DFT results

With HSE06 hybrid DFT, we obtain for LaMgO(BO<sub>3</sub>) (space group Pnma) a static dielectric constant κ of 14.4.

With r2SCAN meta-GGA, we obtain for Cs<sub>4</sub>HfSiP<sub>4</sub> (space group C2) an electronic part of the relative permittivity at the r²SCAN level of 5.34.

With r2SCAN+rVV10, we obtain for olivine-type Na<sub>2</sub>BeF<sub>4</sub> a ρ<sub>calc</sub> of 2.58 g cm⁻³, an energy above the convex hull of competing phases of -25 meV atom⁻¹ and an E<sub>coh</sub> of 4.66 eV/atom. Measurements on it find a density of 2.47 g/cm³.

With HSE06 hybrid DFT, we obtain for the potassium scandium vanadium oxide K<sub>3</sub>Sc<sub>2</sub>V<sub>3</sub>O<sub>12</sub> (space group P2<sub>1</sub>3) a calculated minimum direct energy gap of 4.96 eV.